First-principles data

According to transition-state theory on optB88-vdW//r2SCAN+rVV10, the reaction Hf(NMe2)4 → C8H23HfN4* + H* (by C-H scission; Hf(NMe2)4 = tetrakis(dimethylamido)hafnium) at a full inhibitor layer of bis(dimethylamino)dimethylsilane (bound by SiMe2(NMe2)2 → SiC4H12N* + C2H6N*; 1.3 per nm²) on clean W(110) (1.48 nm² supercell, gas pressure 10 Pa) (remark: not checked against measurements; an unconfirmed saddle; assumes that the H is carried off; the inhibitors move aside, over an unknown barrier; with estimated vibrations) has a log10 of the net rate per site in s⁻¹, ignoring competing reactions (150 °C) of -15.4, a log10 of the net rate per site in s⁻¹, ignoring competing reactions (250 °C) of -13.7 and a log10 of the net rate per site in s⁻¹, ignoring competing reactions (350 °C) of -12.6.

According to PBEsol ΔSCF on r2SCAN+rVV10 geometries, a C atom (bonded to 3 H and C; one of 3 alike) of intact adsorbed Y(MeCp)3 on OH-terminated α-cristobalite SiO2(101) bearing 4.9 single Si–OH groups per square nanometer (areal coverage of 0.61 per square nanometer) (remark: not checked against measurements) has a core-level C 1s binding-energy shift (relative to C bonded to 3 H and C in gaseous Y(MeCp)3) of -0.46 eV.

According to HISS, N on O's site in amorphous In-Ga-Zn oxide (In:Ga:Zn = 2:1:1) (at an O site originally bonded to Ga at 1.86 Å, Ga at 1.88 Å, Zn at 2.10 Å, In at 2.14 Å) (remark: a learned potential made the glass; not checked against measurements, and a related check on crystals missed; a single hole may be bound too weakly; one site in one model) has an effective correlation energy U of -1.19 eV.

At the r2SCAN meta-GGA level, Lu2MgGe2 in P4/mbm (r2SCAN lattice parameters and atomic positions) shows a product ρλ of resistivity and mean free path (constant mean free path, along a) of 41.9 ×10⁻¹⁶ Ω m², a product ρλ of resistivity and mean free path (constant mean free path, along c) of 21.8 ×10⁻¹⁶ Ω m² and a product ρλ of resistivity and mean free path (constant mean free path, from the conductivity's mean over directions) of 32.1 ×10⁻¹⁶ Ω m².

At the RPBE//rev-vdW-DF2 level, SiH3CH3* dissociation into SiH2CH3* and H* on the Si-terminated C49-TiSi2(021) surface (a < c < b) (remark: DFT didn't follow the whole path; the reactant is unbound in this method, so this means little) shows an activation barrier from the adsorbed reactant of 0.19 eV.

At the ωB97M-V//ωB97X-D3(BJ) level, gaseous Zr(OMe) (name: methoxozirconium) shows a Zr 5s share of the orbital emptied by vertical ionization of 87 %, a Zr 4d share of the orbital emptied by vertical ionization of 8 %, a share of the orbital emptied by vertical ionization that lies outside the free atoms' occupied shells of 4 % and a root-mean-square radius of the orbital emptied by vertical ionization of 2.1 Å.

According to LC-ωPBE-D3(BJ)/SMD//B3LYP-D4, the aqueous cleavage of the Si-O bond of Si(OH)3-OAl(OH)3⁻ (a cluster model of a silicate of Al) by HF with H3O⁺ (3 additional explicit water molecules, 1 M preassociated etchant, associative pathway) (remark: this method missed its lab check; includes the metal's uptake of water; the metal may hold too few waters; forms with a further bridge, which can be much lower, were left out) has a Gibbs energy of the reactant complex relative to the separated reactants (25 °C) of -41.7 kJ/mol, a Gibbs energy of the first transition state relative to the separated reactants (Si-F forms, 25 °C) of 14.6 kJ/mol, a Gibbs energy of the first intermediate relative to the separated reactants (adduct, 25 °C) of 1.8 kJ/mol, a Gibbs energy of the second intermediate relative to the separated reactants (adduct, 25 °C) of -15.0 kJ/mol, a Gibbs energy of the third transition state relative to the separated reactants (H transfer, 25 °C) of 2.0 kJ/mol and a Gibbs energy of the third intermediate relative to the separated reactants (adduct, 25 °C) of -2.0 kJ/mol.

According to PBE0-D4//rev-vdW-DF2, solid Cu4(C3F5O2)4 (C3F5O2 has SMILES O=C([O-])C(F)(F)C(F)(F)F) (type: molecular crystal, space group: P-1, Z (primitive): 2, model: ordered (actual crystal disordered)) (remark: the same calculation in rev-vdW-DF2 missed its lab check on differences between like compounds; melting and decomposition are ignored; this method overstates metal-organics' vapor pressures, on average over tenfold; the crystal's bond lengths may be wrong, to judge by measurements; a very soft mode may overstate the entropy and pressure) has a log10 of the vapor pressure in Pa (25 °C) of -5.1, a log10 of the vapor pressure in Pa (100 °C) of 0.0, a log10 of the vapor pressure in Pa (150 °C) of 2.4, a log10 of the vapor pressure in Pa (200 °C) of 4.3 and a sublimation temperature at a vapor pressure of 1 Torr of 416 K.

According to HSE06 on r2SCAN+rVV10 geometries, an m-ZrO2 (010) slab in vacuum (P21/c, 6 cation layers) (after replacement of 2 O with 2 NH per 27 Å² on each of the two surfaces) (remark: not checked against measurements) has a surface energy (mean of both faces, relative to the crystal and free NH3 and H2O at 0 K) of 2.5 J/m², an energy relative to the bulk monoclinic (P21/c) phase and free NH3 and H2O at 0 K of 701.2 meV per cation and an energy change from the bare film (per O replaced by NH, taking up NH3 and giving off H2O, negative if favorable) of 1.019 eV.

According to HSE06 on r2SCAN geometries, an In atom (bonded to 6 O; 2.90 Å from the defect) at interstitial H (charge +1; as a hydroxyl; nearest metals Ga at 2.3 Å, In at 2.8 Å, In at 2.9 Å, In at 3.2 Å and In at 3.3 Å) in amorphous InGaZnO4 of low density (5.53 g/cm³) (remark: such values missed their lab check, which had only other elements; a learned potential made the glass) has a quadrupole coupling C_Q of ¹¹⁵In of -100 MHz.

According to r2SCAN on r2SCAN+rVV10 geometries, a free-standing (100) film of 6 cation layers cut from polar orthorhombic (Pca21) Hf0.5Zr0.5O2 (polar axis c, Hf and Zr in alternate planes, 1×2 cell, bare, doped with 1 Sr for Hf and 1 O vacancy per 51 Å² cell, dopants in the outermost cation layer at the face with the lower vacuum level before doping) (remark: the same calculation in r2SCAN+rVV10 missed its lab check) has a segregation energy from the film's middle (negative if favorable) of -1.914 eV per Sr.

At the r2SCAN+rVV10 level, (benzene)(1,3-cyclohexadiene)ruthenium adsorbed on clean Ru(0001) (supercell area of 1.01 nm²) (remark: crowded by its periodic images; the adsorbed molecule has a nearly broken bond) shows a molecular adsorption energy (negative if bound) of -4.02 eV.

According to r2SCAN+rVV10, the reaction In* + 3 F* + 2 H2(g) → In vacancy + InH2F(g) + 2 HF(g) at a top In atom (originally bonded to 3 O and 3 F) on fluorinated bixbyite In2O3(111) with 3.4 F/nm² (cell area 1.78 nm²) (remark: this method missed its lab check on which materials etch) has an overall reaction energy per atom removed of 7.23 eV.

At the ωB97M-V//ωB97X-D3(BJ) level, the electron-induced breakup of a free Te(NH2) molecule into atomic tellurium, the NH2⁺ cation and 2 outgoing electrons (remark: not checked against measurements) shows a thermochemical threshold energy at 0 K of 13.35 eV.

According to HSE06 at r2SCAN's lattice, a Mg_Si-N_C pair in 4H-carborundum in P63mc (4H polytype, charge -1, Cs symmetry, local vibrational mode: the 2nd highest of 2, in a phonon gap) (remark: its lab check passed, but had no case like this) has a harmonic wavenumber of 718 cm-1.

At the PBE0-D3(BJ)/SMD//B3LYP-D4 with 12 explicit outer waters level, the aqueous equilibrium [ScCl(H2O)7]²⁺ ⇌ [ScCl(OH)(H2O)4]⁺ + 2 H2O + H⁺ (remark: the same calculation in ωB97M-V/SMD missed its lab check; the method's mean absolute error on like measurements is 2.2 log units) shows a pKa at 25 °C of -4.3.